{"formula": "Ge2BiSbSe5", "sg": "Cm", "xc": "optB86b-vdW", "remark": "doubtful: so small a gap may close between the k-points", "calculated band gap [eV]": 0.04}
{"formula": "InAl3AsBi3", "sg": "Amm2", "case": "keeping the InAl3AsSb3 lattice", "xc": "HSE06", "calculated band gap [eV]": 0.41}
{"formula": "Ga2Se5", "sg": "I4/m", "xc": "LDA", "calculated band gap [eV]": 1.47}
{"formula": "ordered In0.2Ga0.6Al0.2As", "sg": "Imm2", "xc": "HSE06", "calculated band gap [eV]": 1.24}